First-principles data

crystal, space group, theory, remark, energy of mixing from MgInCl3 and MgInBr3 in the Pm-3m structure [meV/atom]
Mg2In2Br5Cl, I4/mmm, HSE06 hybrid DFT, doubtful: it includes the strain energy of another functional's geometry, 0.589
Mg2In2BrCl5, I4/mmm, GAM, doubtful: the cell and its end members may not have kept one structure, 1.640